Within DFT-r2SCAN, cubic LuB12 (lutetium dodecaboride) (Fm-3m) is found to have a modulus of elasticity in shear of 210 GPa and a modulus of elasticity in tension of 481 GPa.